Simulation summary

| Compound | Space group | Theory | Result |
|---|---|---|---|
| Sc3MoAl8 | R3m | r²SCAN | ε2^inter(0.5 eV) 63; ε2^inter(0.75 eV) 48; ε2^inter(1 eV) 40; ε2^inter(1.25 eV) 38; ε2^inter(1.5 eV) 33; ε2^inter(2 eV) 28 |
| ScRu2Ge2 (scandium ruthenium germanide) | I4/mmm | r²SCAN | ε2^inter(0.5 eV) 44; ε2^inter(0.75 eV) 31; ε2^inter(1 eV) 20; ε2^inter(1.25 eV) 11; ε2^inter(1.5 eV) 12; ε2^inter(2 eV) 17 |
| Cu2Au2Zn7 intermetallic | C2/m | r²SCAN | ε2^inter(3 eV) 13; ε2^inter(5 eV) 4.2 |
| Ag2Au9Ga | P4/mmm | r²SCAN | ε2^inter(3 eV) 8.4; ε2^inter(5 eV) 4.6 |